Calculated properties

a Si dangling bond (backed by two Si and one Ge) with added H near the interface of HfO2/SiO2 on Si0.5Ge0.5(001) strained to Si, 0.6 Å into the Si0.5Ge0.5 from interface 4, the lower (001) face of Si0.5Ge0.5 against SiO2 / HSE06 hybrid DFT (remark: one site in one model; a lower structure may be missing; this method missed its lab check) / binding energy (positive if bound) relative to interstitial H 6.7 Å into the Si0.5Ge0.5 (Fermi level at mid-gap of Si0.5Ge0.5) 2.35 eV / binding energy (positive if bound) relative to interstitial H 6.7 Å into the Si0.5Ge0.5 (Fermi level at the CBM of Si0.5Ge0.5) 1.61 eV